First-principles data

Ga5N2PAs2 [R3m]
functional: PET-OMAD-S (machine-learned potential)
elastic tensor component C44: 39.71 GPa
ν_VRH: 0.308
HV (empirical estimate): 6.062 GPa
polycrystalline longitudinal sound velocity: 5.202 km s⁻¹
transverse sound velocity vt of the polycrystalline aggregate: 2.741 km s⁻¹
Debye temperature (elastic): 352.6 K

Ba3As2Bi [P-62m]
functional: DFT-PBEsol
elastic tensor component C44: 16.86 GPa
ν_VRH: 0.312
polycrystalline longitudinal sound velocity: 3.057 km s⁻¹
transverse sound velocity vt of the polycrystalline aggregate: 1.597 km s⁻¹
Debye temperature (elastic): 158.4 K

tetragonal Au1 Cu1 Hf1 Pt1 [No. 119]
functional: PET-MAD-S 1.6 (machine-learned potential)
elastic tensor component C44: 68.25 GPa
ν_VRH: 0.378
polycrystalline longitudinal sound velocity: 3.759 km s⁻¹
transverse sound velocity vt of the polycrystalline aggregate: 1.663 km s⁻¹
Debye temperature (elastic): 222.0 K

tetragonal Al1 Au2 Mg1 [No. 123]
functional: PET-OMat-S (machine-learned potential)
elastic tensor component C44: 38.67 GPa
ν_VRH: 0.382
polycrystalline longitudinal sound velocity: 3.410 km s⁻¹
transverse sound velocity vt of the polycrystalline aggregate: 1.492 km s⁻¹
Debye temperature (elastic): 194.0 K

YScO2S [P4mm]
functional: PET-OMat-S (machine-learned potential)
elastic tensor component C44: 14.52 GPa
ν_VRH: 0.340
polycrystalline longitudinal sound velocity: 6.149 km s⁻¹
transverse sound velocity vt of the polycrystalline aggregate: 3.025 km s⁻¹
Debye temperature (elastic): 391.1 K

PdSnS2 [R-3m]
functional: PET-OMAD-S (machine-learned potential)
elastic tensor component C44: 50.55 GPa
ν_VRH: 0.339
polycrystalline longitudinal sound velocity: 4.676 km s⁻¹
transverse sound velocity vt of the polycrystalline aggregate: 2.305 km s⁻¹
Debye temperature (elastic): 292.6 K

rhombohedral Ag3 Cs3 P2 [No. 166]
functional: PET-OMAD-S (machine-learned potential)
elastic tensor component C44: 11.22 GPa
ν_VRH: 0.320
polycrystalline longitudinal sound velocity: 2.509 km s⁻¹
transverse sound velocity vt of the polycrystalline aggregate: 1.290 km s⁻¹
Debye temperature (elastic): 138.2 K

trigonal S4 Se1 Te1 Zn6 [No. 156]
functional: PET-OMat-S (machine-learned potential)
elastic tensor component C44: 24.81 GPa
ν_VRH: 0.292
polycrystalline longitudinal sound velocity: 4.639 km s⁻¹
transverse sound velocity vt of the polycrystalline aggregate: 2.513 km s⁻¹
Debye temperature (elastic): 297.1 K

CaAgGa2Ge [I4mm]
functional: MACE-MPA-0 (machine-learned potential)
elastic tensor component C44: 18.74 GPa
ν_VRH: 0.347

rhombohedral Ga1 La1 Ni1 Zn1 [No. 160]
functional: PET-OMat-S (machine-learned potential)
elastic tensor component C44: 28.33 GPa
ν_VRH: 0.345
polycrystalline longitudinal sound velocity: 3.900 km s⁻¹
transverse sound velocity vt of the polycrystalline aggregate: 1.896 km s⁻¹
Debye temperature (elastic): 233.8 K

trigonal C1 Ge12 Si3 [No. 156]
functional: PET-OMAD-S (machine-learned potential)
elastic tensor component C44: 38.67 GPa
ν_VRH: 0.257
HV (empirical estimate): 6.522 GPa
polycrystalline longitudinal sound velocity: 5.224 km s⁻¹
transverse sound velocity vt of the polycrystalline aggregate: 2.989 km s⁻¹
Debye temperature (elastic): 359.6 K

tetragonal Be1 S2 Se1 Zn2 [No. 119]
functional: PET-OMAD-S+D3(BJ) (machine-learned potential)
elastic tensor component C44: 46.74 GPa
ν_VRH: 0.303
polycrystalline longitudinal sound velocity: 5.467 km s⁻¹
transverse sound velocity vt of the polycrystalline aggregate: 2.905 km s⁻¹
Debye temperature (elastic): 369.7 K

cubic P1 Pt1 Ru1 [No. 216]
functional: SOGGA
elastic tensor component C44: 62.50 GPa
ν_VRH: 0.331
polycrystalline longitudinal sound velocity: 5.668 km s⁻¹
transverse sound velocity vt of the polycrystalline aggregate: 2.848 km s⁻¹
Debye temperature (elastic): 393.6 K

trigonal Cs1 Ga1 H1 Sb1 [No. 156]
functional: PET-OMat-S (machine-learned potential)
elastic tensor component C44: 12.61 GPa
ν_VRH: 0.277
polycrystalline longitudinal sound velocity: 2.946 km s⁻¹
transverse sound velocity vt of the polycrystalline aggregate: 1.636 km s⁻¹
Debye temperature (elastic): 175.1 K

hexagonal Cd1 Cu6 Si1 [No. 187]
functional: PET-MAD-S 1.6 (machine-learned potential)
elastic tensor component C44: 46.77 GPa
ν_VRH: 0.334
polycrystalline longitudinal sound velocity: 4.739 km s⁻¹
transverse sound velocity vt of the polycrystalline aggregate: 2.366 km s⁻¹
Debye temperature (elastic): 339.6 K

trigonal Cs2 F6 In1 Li1 [No. 164]
functional: PET-MAD-S 1.6 (machine-learned potential)
elastic tensor component C44: 5.75 GPa
ν_VRH: 0.316
polycrystalline longitudinal sound velocity: 2.970 km s⁻¹
transverse sound velocity vt of the polycrystalline aggregate: 1.541 km s⁻¹
Debye temperature (elastic): 194.9 K

trigonal La2 Zn3 [No. 164]
functional: DFT-PBEsol
elastic tensor component C44: 35.88 GPa
direction-averaged Drude plasma frequency: 3.717 eV
unscreened plasma energy in the basal plane: 3.498 eV
mean ρ0 × λ over crystal directions: 16.53 10⁻¹⁶ Ω m²
ρλ perpendicular to the c-axis: 17.22 10⁻¹⁶ Ω m²
ρλ along the c-axis: 15.31 10⁻¹⁶ Ω m²

tetragonal Pt1 Rh1 Sc2 [No. 123]
functional: MACE-MPA-0 (machine-learned potential)
elastic tensor component C44: 55.22 GPa
ν_VRH: 0.347
polycrystalline longitudinal sound velocity: 4.602 km s⁻¹
transverse sound velocity vt of the polycrystalline aggregate: 2.229 km s⁻¹
Debye temperature (elastic): 288.3 K

tetragonal Ba1 K2 O4 Pt1 [No. 119]
functional: MACE-MPA-0 (machine-learned potential)
elastic tensor component C44: 8.30 GPa
ν_VRH: 0.320
polycrystalline longitudinal sound velocity: 3.686 km s⁻¹
transverse sound velocity vt of the polycrystalline aggregate: 1.896 km s⁻¹
Debye temperature (elastic): 239.4 K

trigonal F6 Sr1 V1 Zn1 [No. 149]
functional: MACE-MPA-0+D3(BJ) (machine-learned potential)
elastic tensor component C44: 37.81 GPa
ν_VRH: 0.342
polycrystalline longitudinal sound velocity: 5.186 km s⁻¹
transverse sound velocity vt of the polycrystalline aggregate: 2.542 km s⁻¹
Debye temperature (elastic): 345.7 K

tetragonal In2 S1 Se2 [No. 109]
functional: PET-OMat-S (machine-learned potential)
elastic tensor component C44: 13.59 GPa
ν_VRH: 0.220
polycrystalline longitudinal sound velocity: 3.033 km s⁻¹
transverse sound velocity vt of the polycrystalline aggregate: 1.817 km s⁻¹
Debye temperature (elastic): 182.6 K

rhombohedral Al1 As5 Ga3 In1 [No. 160]
functional: DFT-PBEsol
elastic tensor component C44: 33.01 GPa
ν_VRH: 0.262
HV (empirical estimate): 5.627 GPa
polycrystalline longitudinal sound velocity: 4.773 km s⁻¹
transverse sound velocity vt of the polycrystalline aggregate: 2.712 km s⁻¹
Debye temperature (elastic): 312.1 K

trigonal Al5 As3 Bi3 In1 [No. 156]
functional: SevenNet-l3i5 (machine-learned potential)
elastic tensor component C44: 14.26 GPa
ν_VRH: 0.343
polycrystalline longitudinal sound velocity: 3.504 km s⁻¹
transverse sound velocity vt of the polycrystalline aggregate: 1.714 km s⁻¹
Debye temperature (elastic): 185.3 K

rhombohedral GeSe
functional: DFT-PBEsol
elastic tensor component C44: 44.10 GPa
ω_max(Γ) of the simulation cell: 130.5 1/cm
ν_VRH: 0.209
polycrystalline longitudinal sound velocity: 4.053 km s⁻¹
transverse sound velocity vt of the polycrystalline aggregate: 2.457 km s⁻¹
Debye temperature (elastic): 288.9 K